First-principles data

DFT-PBEsol run on SiC (space group C2) finished: DOS within ~0.4 eV of EF = 0.167 states/eV per atom